Simulation summary

## MoSnS4 (No. 65), at a pressure of 1 GPa
LAK results
computed band gap: 0.0 eV

## cubic Rb2SiF6, uniaxial ε_[001] = +1%, ε_⊥ = 0
PBE results
mean electron effective mass: 0.55 electron masses

## SnCSi2S8 (No. 156)
r²SCAN results
remark: doubtful
density of states within about 0.4 eV of the Fermi level: 0.593 states/eV per atom

## HfTaTi2O8 (No. 47)
r²SCAN results
net magnetic moment: 0.1 μB per atom